* calcium-doped Zn₀.₆₇Mg₀.₃₃O, hexagonal BN-like polymorph with planarity enforced, 4.17% cation-site doping, stress-free, Zn₃₀Mg₁₆Ca₂O₄₈ SQS supercell, one configuration: LDA (remark: not checked against measurements) a-axis length 3.427 Å, c-axis lattice parameter 4.314 Å
* shorted KNbO₃-based FeCAP (P4mm phase, (001) orientation) with Fe(001) electrodes, 17-cation-plane film with KO terminations, bcc Fe matched to the film in-plane lattice, sharp interfaces, single domain, planes counted along the polarization direction: r²SCAN+rVV10 (remark: not checked against measurements) LDOS at E_F (cation plane 1) 0.0090 per eV per cation, LDOS at E_F (cation plane 2) 0.0023 per eV per cation, LDOS at E_F (cation plane 3) 6.6e-05 per eV per cation, LDOS at E_F (cation plane 4) 0.00027 per eV per cation, LDOS at E_F (cation plane 5) 6.3e-06 per eV per cation, LDOS at E_F (cation plane 6) 0.00056 per eV per cation
* Si₀.₅Ge₀.₅(100)-2×1 capped with one Cl per dimer atom, etch step (*Ge)(*Si)GeCl2 + Cl(g) → (*Si)GeCl3 + *Ge• (Cl• breaking the Ge-Ge back bond; once the site has reacted with 1 Cl2), at a site where one Ge atom starts bonded to Cl at 2.18, Cl at 2.27, Si at 2.44, Ge at 2.53 Å, 1.22 nm² cell: transition-state theory on HSE06-D3(BJ)//r²SCAN+rVV10 with a ωB97M-V cluster correction (remark: r2SCAN+rVV10 missed its lab check on barriers; includes the strain of a crowded layer; one random arrangement of the alloy; semilocal DFT tends to lower or remove radicals' barriers; the saddle may be that of another motion; without the halogen atom's spin-orbit coupling) log10 of the rate of passing over the activation barrier in s⁻¹ per available site, gas reactant at 1 Torr, 600 °C 4.7
* amorphous In-Ga oxide (In:Ga = 1:1), Ga atom (bonded to 5 O; 3.99 Å from the defect) at an O vacancy holding one H (charge +1; as H on metal; the missing O was bonded to 3 In and 1 Ga; nearest metals In at 2.5 Å, In at 2.5 Å, In at 2.7 Å, Ga at 2.7 Å and In at 3.0 Å): r2SCAN (remark: such values missed their lab check; a learned potential made the glass; includes a lasting rearrangement of the glass) ⁷¹Ga quadrupolar coupling constant C_Q 18.0 MHz, EFG asymmetry parameter η 0.39
* HfSiO4 in I41/amd, La on Hf's site next to a vacancy of O, charge +2, spin 1/2, about C1 symmetry, nucleus: Hf with 8 O at 2.04 to 2.29 Å, 2.1 Å from the atom with the most spin: HSE06 (remark: the defect's images may have set the spin's place) local spin population from Voronoi analysis -0.013 electrons, PAW-sphere s spin population of the atom -0.001 electrons, p-orbital spin population in the atom's PAW sphere -0.001 electrons, d-projected spin magnetization within the atom's PAW sphere -0.012 electrons
* freestanding (101)-oriented ZrO₂ thin film 8 cation layers thick, cut from the ferroelectric orthorhombic Pca2_1 phase, 1 N on O sites at the positive face and as many added H⁺ at the negative face per 37 Å² cell, polar c axis: one-shot HSE06 on r²SCAN+rVV10 orbitals and geometries (remark: not checked against measurements; the bare film is only metastable) energy of reaction of NH₃ with the clean slab to give surface charges and H₂O, per charge pair (negative if downhill) -0.015 eV
* ClF₃ on θ-TaN(0001) with a full NH layer in place of the next N layer, coverage 1.12 per nm², reacted: split into F2Cl (unbound) and HF (with H from the surface, unbound), 1 Cl-F bond opened: r²SCAN+rVV10 (remark: an idealized termination) shortest interfacial F-H bond, adsorbate F to substrate H 0.99 Å, length of the shortest N-H···F H-bond, measured from the surface H atom to the acceptor 1.82 Å
* 4H-SiC (P63mc) with Tl on 6.25% of the Si sites (3.0×10²¹ cm⁻³), periodic array of neutral dopants, site beside 4 C (hexagonal), at the undoped r2SCAN lattice, site symmetry 3m, no spin-orbit coupling: LAK on r²SCAN geometries (remark: not checked against measurements; another form is close in energy, and other methods may prefer it; its carriers are neither clearly free nor bound; the valence band edge is ill-defined) theoretical mean position of the lowest impurity band in the minority spin channel within the gap above E_VBM 0.10 eV, theoretical bottom of the lowest in-gap impurity band (minority spin) above the VBM -0.25 eV, theoretical top of the lowest minority-spin impurity-derived gap band above E_v 1.07 eV, occupancy of the lowest minority-spin impurity band in the band gap 85 %, Tl weight of the lowest minority-spin impurity band in the band gap 19 %, neighbor-atom character around Tl of the lowest in-gap impurity band in the minority-spin channel 41 %